Crystal	System	Functional	Remark	Smallest bonded Hf–O distance [Å]	Longest Hf–O bond length [Å]	Smallest bonded Hf–H distance [Å]	Longest Hf–H bond length [Å]	Hf–B(ads) bond length [Å]
HfO$_{2}$($\bar{1}$11) (monoclinic, clean surface)	surface Hf atom (bonded to 6 O and 2 H, and to B of the adsorbate; 1.3 Å below the adsorbate-free surface's top heavy atom) beside reacted B2H6 (rearranged), θ = 0.76 nm⁻²	r²SCAN+rVV10	other products may be lower	2.07	2.22	2.23	2.24	2.67